Crystal; Space group; Case; Functional; Remark; E_form [eV/atom]; expt.
CoNa3Cs2O4; No. 72; -; PBE+U; -; -1.48; -
GePSe3; No. 14; -; PBE; -; -0.14; -
SnTiSr2O6; No. 87; -; PBEsol; doubtful: it includes the strain energy of another functional's geometry; -2.77; -
PtCo4Fe5; No. 123; -; PBEsol; -; -0.04; -
WNa2Se4; No. 189; -; AM05; doubtful: it includes the strain energy of another functional's geometry; -0.49; -
In2Na2O3Se; No. 44; -; PBE; -; -1.26; -
PbNa4O3; No. 9; -; r2SCAN; -; -1.45; -
NbTaP2; No. 42; -; PBE; -; -1.00; -
AlGa4P5; No. 82; -; PBEsol; -; -0.44; -
Sn2V; No. 180; -; optB86b-vdW; doubtful: it includes the strain energy of another functional's geometry; 0.10; -
PtPdS2; No. 47; Pmmm site ordering, fraction of unlike pairs = 33%; MACE-MPA-0 (machine-learned potential); -; -0.43; -
B4N3P; No. 25; -; PBE+D3(BJ); -; -0.52; -
ScNaSe2; No. 141; -; WC; doubtful: it includes the strain energy of another functional's geometry; -1.60; -
Zn2MgO3; No. 186; -; PBE; -; -1.85; -
cubic TiBaO3; -; -; TPSS; doubtful: it includes the strain energy of another functional's geometry; -3.16; TiBaO3 (tetragonal, P4mm): formation enthalpy = -1641 kJ/mol
NbZr2TiSi4; Pm; -; rVV10; doubtful: it includes the strain energy of another functional's geometry; -0.69; -